| Compound | Case | Theory | Remark | Result |
|---|---|---|---|---|
| Si-terminated CoSi₂(111) slab with Al substituted at one Si site 4.5 Å below the surface | - | r2SCAN+rVV10 on rescaled rev-vdW-DF2 geometries | the same calculation in rev-vdW-DF2 missed its lab check on pure metals; the thin clean slab is slightly more stable with its upper planes slid | substitutional formation energy E_form (Al supplied by solid aluminum, Si removed to solid silicon) 0.26 eV; impurity segregation energy, E(this site) − E(same site type 6.1 Å deep) 0.01 eV |
| F_Rh in Rh(111) (site depth 2.2 Å) | - | r2SCAN+rVV10 on rescaled rev-vdW-DF2 geometries | the same calculation in rev-vdW-DF2 missed its lab check on pure metals; the slab may have a lower magnetic state | F_Rh defect formation energy with chemical potentials fixed by gas-phase HF minus ½ H₂ for F and the elemental solid for Rh 3.48 eV; impurity segregation energy, E(this site) − E(same site type 4.3 Å deep) -0.30 eV |
| Si in place of one N atom 2.4 Å below the N-terminated ε-TaN(10-11) surface | - | RPBE on rescaled rev-vdW-DF2 geometries | the same calculation in rev-vdW-DF2 missed its lab check on pure metals | substitution energy (Si taken from solid Si, N returned to gaseous NH3 minus 3/2 H2) 4.51 eV; impurity segregation energy, E(this site) − E(same site type 4.8 Å deep) -0.41 eV |
| substitutional ruthenium on an tantalum site in a-Ta₄₀W₃₅Si₂₅ | mean over sites | PBEsol on r2SCAN geometries | not checked against measurements; a learned potential made the glass; only 2 sites gave a value | E_sub with μ_Ru and μ_Ta set to the bulk elements 0.03 eV |